DFT results

| compound | symmetry | theory | remark | energy relative to the R3m order with 100% unlike pairs [meV/atom] |
|---|---|---|---|---|
| Bi2SSeTe | P21/m | LDA | doubtful: it includes the strain energy of another functional's geometry | 4.752 |